First-principles data

monoclinic Fe2VSe3 [P21/m, No. 11] / r2SCAN+rVV10 / exfoliation energy: 19.81 meV/Å²
UBr3F [C2/m] / r2SCAN+D4 / exfoliation energy: 9.0 meV/Å²